Calculated properties

compound, space group, case, theory, computed band-gap energy [eV]
As1 Mn1 S4, C2/m, spins up-up-down, HSE06, 0.0